Task: estimate the r2SCAN+rVV10 result for the reaction Si-F + H2S → Si-SH + HF of one molecule with one Si-F bond in amorphous fluorinated silicon oxide (SiOF) with 7 at.% fluorine (simulation cell Si<sub>36</sub>F<sub>8</sub>O<sub>68</sub>) (for a single site chosen for its low-energy transition state, bond length 1.58 Å, the Si under attack bound to 1 F and 3 O and the departing F to 1 Si) (remark: this method missed its lab check on reaction energies; the glass is a bond-switching model).
Answer: Gibbs energy of reaction Δ<sub>r</sub>G (25 °C, by-product as a free gas, all partial pressures 1 bar) 0.92 eV, Gibbs energy of reaction Δ<sub>r</sub>G (400 °C, by-product as a free gas, all partial pressures 1 bar) 0.94 eV and Gibbs energy of reaction Δ<sub>r</sub>G (900 °C, by-product as a free gas, all partial pressures 1 bar) 0.95 eV

Task: estimate the r2SCAN+rVV10 result for the reaction Si-C + HCl → Si-Cl + H-C of one molecule with one Si-C bond in amorphous SiOCN (hydrogen content 11 at.%, cell composition Si<sub>40</sub>O<sub>40</sub>N<sub>18</sub>C<sub>10</sub>H<sub>14</sub>) (single typical site: bond length 1.88 Å, Si under attack with 2 O and 2 C neighbors, departing C with 2 H and 2 Si neighbors and angles to the bond of 106°, 107° and 120°) (remark: this method missed its lab check on reaction energies; the glass is a bond-switching model).
Answer: ΔG<sub>r</sub> (T = 25 °C, p<sub>i</sub> = 1 bar for every gas) 0.50 eV, ΔG<sub>r</sub> (T = 400 °C, p<sub>i</sub> = 1 bar for every gas) 1.06 eV and ΔG<sub>r</sub> (T = 900 °C, p<sub>i</sub> = 1 bar for every gas) 1.78 eV

Task: estimate the r2SCAN+rVV10 result for the reaction Si-O + NH3 → Si-NH2 + H-O of one molecule with one Si-O bond in CaMgSi<sub>2</sub>O<sub>6</sub> in non-crystalline form (attack at Si with 4 O nearest neighbors, breaking a typical 1.68 Å bond to O, which has 2 Si and 1 Mg neighbors and bond angles of 96° and 126° with that bond) (remark: this method missed its lab check on reaction energies; a learned potential made the glass; other bonds change too; the search is unsure in glasses with a metal; includes a lasting rearrangement of the glass).
Answer: ΔG<sub>r</sub> (T = 25 °C, p<sub>i</sub> = 1 bar for every gas) 1.73 eV, ΔG<sub>r</sub> (T = 400 °C, p<sub>i</sub> = 1 bar for every gas) 2.39 eV and ΔG<sub>r</sub> (T = 900 °C, p<sub>i</sub> = 1 bar for every gas) 3.23 eV

Task: estimate the r2SCAN+rVV10 result for the reaction Si-N + HBr → Si-Br + H-N of one molecule with one Si-N bond in amorphous SiBCN with 8% H (modelled as Si28B24N54C8H10) (at one 1.69 Å bond picked as typical, with the attacked Si bonded to 3 N and 1 C, and the leaving N to 1 H and 2 Si at angles of 110° and 123° to the bond) (remark: this method missed its lab check on reaction energies; the glass is a bond-switching model; other bonds change too; this glass's gap and easiest reactions may be those of defects; the molecule splits at another bond first).
Answer: ΔG<sub>r</sub> (T = 25 °C, p<sub>i</sub> = 1 bar for every gas) 4.10 eV, ΔG<sub>r</sub> (T = 400 °C, p<sub>i</sub> = 1 bar for every gas) 4.74 eV and ΔG<sub>r</sub> (T = 900 °C, p<sub>i</sub> = 1 bar for every gas) 5.57 eV

Q: What does r2SCAN+rVV10 give for the reaction Al-O + H2 → Al-H + H-O of one molecule with one Al-O bond in amorphous LaAlO3 (at one 1.76 Å bond picked as typical, with the attacked Al bonded to 4 O, and the leaving O to 2 Al and 1 La at angles of 113° and 125° to the bond) (remark: this method missed its lab check on reaction energies; a learned potential made the glass; other bonds change too; the search is unsure in glasses with a metal; the attacked bond doesn't fully break)?
A: The ΔG<sub>r</sub> (T = 25 °C, p<sub>i</sub> = 1 bar for every gas) is 2.15 eV, the ΔG<sub>r</sub> (T = 400 °C, p<sub>i</sub> = 1 bar for every gas) is 2.67 eV and the ΔG<sub>r</sub> (T = 900 °C, p<sub>i</sub> = 1 bar for every gas) is 3.38 eV.

Task: estimate the r2SCAN+rVV10 result for the reaction P-O + H2S → P-SH + H-O of one molecule with one P-O bond in amorphous Si<sub>28</sub>B<sub>6</sub>P<sub>4</sub>O<sub>75</sub> (BPSG, 3 B : 2 P : 14 Si) (for one 1.58 Å P–O bond chosen for a low-energy transition state, attacked P bonded to 4 O, leaving O bonded to 1 P and 1 Si with a bond angle of 131°) (remark: this method missed its lab check on reaction energies; the glass is a bond-switching model).
Answer: ΔG<sub>r</sub> (T = 25 °C, p<sub>i</sub> = 1 bar for every gas) 0.64 eV, ΔG<sub>r</sub> (T = 400 °C, p<sub>i</sub> = 1 bar for every gas) 1.27 eV and ΔG<sub>r</sub> (T = 900 °C, p<sub>i</sub> = 1 bar for every gas) 2.06 eV

Q: What does r2SCAN+rVV10 give for the reaction Ge-Se + H2O → Ge-OH + H-Se of one molecule with one Ge-Se bond in GeSe in non-crystalline form (for cleavage of one 2.52 Å bond selected for a low transition-state energy, where the attacked Ge has 3 Se neighbors and the departing Se has 2 Ge neighbors, with an Ge–Se–Ge angle of 89°) (remark: this method missed its lab check on reaction energies; a learned potential made the glass; the attacked bond doesn't fully break)?
A: The ΔG<sub>r</sub> (T = 25 °C, p<sub>i</sub> = 1 bar for every gas) is 0.68 eV, the ΔG<sub>r</sub> (T = 400 °C, p<sub>i</sub> = 1 bar for every gas) is 1.25 eV and the ΔG<sub>r</sub> (T = 900 °C, p<sub>i</sub> = 1 bar for every gas) is 1.95 eV.

Task: estimate the r2SCAN+rVV10 result for the reaction Se-Se + CH3OH → Se-OCH3 + H-Se of one molecule with one Se-Se bond in amorphous GeSe2 (at one 2.35 Å bond picked as typical, with the attacked Se bonded to 1 Se and 1 Ge, and the leaving Se to 1 Se and 1 Ge at an angle of 100° to the bond) (remark: this method missed its lab check on reaction energies; a learned potential made the glass).
Answer: ΔG<sub>r</sub> (T = 25 °C, p<sub>i</sub> = 1 bar for every gas) 1.55 eV, ΔG<sub>r</sub> (T = 400 °C, p<sub>i</sub> = 1 bar for every gas) 2.20 eV and ΔG<sub>r</sub> (T = 900 °C, p<sub>i</sub> = 1 bar for every gas) 2.99 eV